Within r2SCAN+rVV10, a surface W atom (bonded to 10 W, and to Cl of the adsorbate; level with the adsorbate-free surface's top heavy atom; one of 3 alike) beside intact adsorbed SiHCl3 on clean W(110) surface (surface coverage 0.88 nm⁻²) (remark: at best metastable, as a reacted form is lower) is found to have a shortest W–W bond of 2.71 Å, a longest W–W bond length of 3.19 Å and a surface–adsorbate W–Cl bond length of 2.80 Å.
A Cl atom (in CH3AlCl; bonded to Al, and to Ru of the surface) of reacted AlMeCl2 (split into CH3AlCl (on Ru) and Cl (on Ru)) on bare Ru(0001) (coverage 0.99 per nm²) was studied in RPBE ΔSCF on r2SCAN+rVV10 geometries (remark: its lab check passed, but had no case like this; other products may be lower), where its Cl 2p3/2 XPS peak position on a Fermi-referenced binding-energy scale calibrated with one measured line equals 198.54 eV.
Mo(acac)3 adsorbed on Mo(110) (acac: acetylacetonate) was studied in detailed balance with unit sticking on rev-vdW-DF2 (remark: this method missed its lab check on binding energies), where its log10 of the rate constant for desorption in s⁻¹ at 200 °C equals -50.3, its log10 of the rate constant for desorption in s⁻¹ at 300 °C equals -37.2 and its log10 of the rate constant for desorption in s⁻¹ at 400 °C equals -28.1.
Within LAK on r2SCAN geometries, an In atom (bonded to 5 O; to 6 O without the defect; 2.41 Å from the defect) at an O vacancy holding one H (charge +1; as H on metal; the missing O was bonded to 1 In and 3 Zn; nearest metals Zn at 1.9 Å, Zn at 1.9 Å, Zn at 2.3 Å, In at 2.4 Å and Ga at 3.6 Å) in melt-quenched amorphous InGaZnO₄ (quench rate 270 K/ps) (remark: such values missed their lab check, which had only other elements; a learned potential made the glass) is found to have an indium-115 quadrupolar coupling C_Q of 292 MHz.